DFT-PBEsol predicts that intermetallic Ta₅Ag₃ in Cmm2, No. 35 has a density of states N(E) averaged over approximately EF ± 0.2 eV of 0.875 states/eV per atom.
hybrid DFT (HSE06) predicts that the barium manganese nickel arsenide BaMnNiAs₂ in I4̄m2, No. 119 (moments aligned ↑↑↓) has a computed band-gap energy of 0.00 eV.
hybrid DFT (HSE06) gives TlKIn2O2 in Cm (on the lattice of CsKIn2O2) a computed band-gap energy of 0.40 eV.
rev-vdW-DF2 predicts that Bi3SbSe2Te4 in Pm (remark: doubtful) has an imaginary part of the refractive index at 589 nm of 5.614.
GFN1-xTB (tight binding) gives ordered InAs₀.₈₇₅Sb₀.₁₂₅ in P4̄m2, No. 115 a cell volume per atom of 28.9 A^3/atom.
SCAN+rVV10 predicts that intermetallic PtAuPb₂ in R3̄m, No. 166 has a cell volume per atom of 23.4 A^3/atom.
DFT-PBEsol gives the copper magnesium oxide CuMg₃O₄ in R3̄m, No. 166 a density of states N(E) averaged over approximately EF ± 0.2 eV of 0.512 states/eV per atom, a spin polarisation near the Fermi level of -99.99 % and a maximum site-projected spin moment of 0.629 Bohr magnetons.
evGW0@r2SCAN gives B8 beryllium selenide (under 4 GPa pressure) a computed Eg (direct) of 3.584 eV. Measurements on BeSe (zincblende, F-43m) at ambient pressure find a smallest direct gap of 5.5 eV (direct gap at zone centre).
B3LYP predicts that CdHg₂S₂Se in Cmc2₁, No. 36 (under 3 GPa pressure) has a computed band-gap energy of 1.21 eV.
PET-MAD-S 1.6 (machine-learned potential) predicts that NaBaSrO₆At in F4̄3m, No. 216 has a polycrystalline P-wave velocity of 5.024 km/s, an isotropic aggregate VS of 2.941 km/s and a θD from the mean sound velocity of 395.6 K.
DFT (LDA) predicts that IrSbTe in P2₁/c, No. 14 has a density of states N(E) averaged over approximately EF ± 0.4 eV of 0.096 states/eV per atom.
EAM (force field) predicts that intermetallic Co₄Ni₃Pd in P2/m, No. 10 has a cell volume per atom of 11.6 A^3/atom.
RPA@r2SCAN gives intermetallic TaPt in Pm3̄m, No. 221 an E_f of -0.30 eV per atom.
DFT (r2SCAN) gives Bi₂SSe₂ in C2/m, No. 12 an average Bi-site bond length (6 nearest neighbors) of 2.912 Å.
DFT (LDA) gives CH₃GeNO in Pnma, No. 62 (under 4 GPa pressure) a hole effective mass mh* harmonically averaged over directions of 2.345 mₑ.
DFT-PBEsol gives LuMn2Sn2 in I4/mmm (on the lattice of LuMn2Ge2) a total magnetic moment per atom of 0.73 Bohr magnetons per atom.